Calculated properties

| Compound | Space group | Case | Theory | Remark | ω_max(Γ) [cm-1] |
|---|---|---|---|---|---|
| ordered Sr0.5Ca0.5Br | R-3m, no. 166 | - | DFT (r2SCAN) | without LO-TO splitting | 154 |
| ScBiSb2Se2Te4 | Pm | +1% biaxial strain in the (010) plane | PET-MAD-S 1.6+D3(BJ) (machine-learned potential) | without LO-TO splitting | 227 |
| SrCaPt3Zn | R3m, no. 160 | at 5 GPa | hybrid DFT (HSE06) | without LO-TO splitting | 241 |
| ZnHfO3 | R3c, no. 161 | - | DFT (PBEsol) | without LO-TO splitting | 745 |